DFT results

| Crystal | Space group | Case | Method | Calculated band gap [eV] |
|---|---|---|---|---|
| AuSbTe2O8 | P2 | - | HSE06@PBE | 1.6 |
| As1 Br1 Cd2 | - | free-standing 2D crystal | PBE+D3(BJ) | 0.0 |
| N1 W1 | P-6m2 | on the lattice of NbN | PW91+SOC | 0.0 |
| SnGe | P63mc | - | DFT-PBEsol | 0.0 |